Simulation summary

Calculations on bismuth at the molybdenum position in MoAl5 (P6322, No. 182) (site fraction 1/8) with LDA yield a density of electronic states g(E) within roughly 0.4 eV on either side of the Fermi level of 0.315 states/eV per atom.
Calculations on Ti6Co7Al16 (Fm-3m) with HSE yield a density of electronic states g(E) within roughly 0.4 eV on either side of the Fermi level of 0.543 states/eV per atom.
With r²SCAN+SOC, we obtain for aluminum at the silicon position (site 1 of 4) in WMoSi4C6 (P3m1, No. 156) (site fraction 1/16) a density of electronic states g(E) within roughly 0.4 eV on either side of the Fermi level of 0.272 states/eV per atom.
Calculations on Hf4Zr4C4N (C2/m, No. 12) with HSE (remark: doubtful: the average over energy may be far from the value at the Fermi level itself, and can even change the other way) yield a density of electronic states g(E) within roughly 0.4 eV on either side of the Fermi level of 0.267 states/eV per atom.